Task: estimate the r2SCAN result for Cu2CdIn2Se5 (Cm) (-1.6% biaxial strain in the (001) plane).
Answer: volume per atom 25.1 A^3/atom

Q: What does GFN1-xTB (tight binding) give for Pb6SSeTe4 (Cm) ((100) biaxial strain, ε∥ = -3%, ε⊥ = 0)?
A: The E_strained − E_unstrained is 40.37 meV/atom and the average in-plane stress (tensile positive) is -8.696 GPa.